DFT results

Within r2SCAN+U, AuCrS2O8 (No. 12) is found to have a magnetic moment per atom of 0.00 μB per atom.